Simulation summary

r²SCAN run on cubic N1 Ti1 (space group Fm3̄m, cubic), (100) cleavage through a layer of interstitial H, 1 H per 4 primitive 2D cells (2.79 nm⁻²), neutral cell, 2.12 Å interlayer gap at the cut, mixed Ti/N termination on both sides, H at the relaxed free surface after fracture finished: partial charge on hydrogen from Bader analysis = -0.50 e, nearest H–Ti separation = 1.747 Å, height of hydrogen relative to the outermost substrate atom = 1.75 Å
r²SCAN run on an O vacancy holding one H in amorphous In-Si oxide (In:Si = 5:1), charge 0, with H bonded to In at 1.93 Å, In at 1.99 Å, and 2.57 Å from the nearest O (remark: a learned potential made the glass) finished: net atomic charge of H from Bader analysis = -0.44 e
r²SCAN run on additional H atom in a-Ta₄N, 1.92, 1.99 and 2.00 Å from nearby tantalum atoms, at one cell's lowest-energy site (remark: a learned potential made the glass) finished: AIM charge of H = -0.59 e, rough estimate of the partial volume of hydrogen = 1.8 Å3, maximum atomic displacement in the host (occurring for Ta) = 0.06 Å
r²SCAN run on additional H atom in a-W₄N, highest transition state along the easiest infinite diffusion path in a single cell, W neighbor distances 1.85/1.87/1.88 Å (remark: a learned potential made the glass) finished: AIM charge of H = -0.49 e, rough estimate of the partial volume of hydrogen = 2.5 Å3, maximum atomic displacement in the host (occurring for W) = 0.18 Å